Compound  Symmetry  System  Theory  Remark  Result
In5Se6  C2/m  Cd substituting for In (site 2 of 3), 1 in 15  DFT-PBEsol  -  energy of substitution -0.1 eV
YAgW2O8  C2/m, #12  neutral O monovacancy (V(O)) (site 3 of 5), 24-atom cell, from the pure elements  DFT (r2SCAN)  -  defect formation energy 5.2 eV
AgZnAsO4 (100)  I-4, #82  5.0 Å film  r2SCAN+rVV10  doubtful: it includes the strain energy of another functional's geometry  surface formation energy 0.7 J/m^2
LaSc3O6  R3, #146  neutral Sc monovacancy (V(Sc)) (site 1 of 3), 40-atom cell  DFT (r2SCAN)  -  calculated maximum bandgap in the neighbourhood of the Fermi energy 3.800 eV; calculated HOMO-LUMO energy gap ΔEHL 0.671 eV
Ti6CN5  P-3m1  B substituting for N (site 3 of 3), 1 in 20  GAM  doubtful: it includes the strain energy of another functional's geometry  energy of substitution 1.5 eV
SnGe5Si2  P3m1, #156  As substitutional on Si (As(Si)) (site 3 of 4), 25% As  HSE03  -  density of states N(E) averaged over approximately EF ± 0.4 eV 0.142 states/eV per atom
RhSn2  I4/mcm  (101) surface, 6.4 Å film  rev-vdW-DF2  -  density of states N(E) averaged over approximately EF ± 0.2 eV 0.505 states/eV per atom
Cs2PoI6 (111)  Fm-3m, #225  20.3 Å film  hybrid DFT (HSE06)  -  E_vac − E_VBM 6.5 eV
Ga4Te2SeS  -  neutral Ga monovacancy (V(Ga)) (site 7 of 8) in a sheet, 32-atom cell  TM  doubtful  calculated maximum bandgap in the neighbourhood of the Fermi energy 0.379 eV
Zn7S3Se4  Imm2  -  DFT (r2SCAN)  -  ρ 4.839 g/cc; mean nearest-neighbor separation 2.380 Å; lattice constant a 3.922 Å; lattice parameter b 27.50 Å; c 5.533 Å; average distance between Se and its 4 nearest neighbours 2.438 Å
ZrNbB2  C2, #5  N substitutional on B (N(B)) (9-fold site), 1 in 14  MS-PBEl  -  energy of substitution 1.2 eV
Hf3Te2  I4/mmm, #139  S substitutional on Te (S(Te)), 5.56% S  SOGGA11  -  density of states N(E) averaged over approximately EF ± 0.4 eV 0.546 states/eV per atom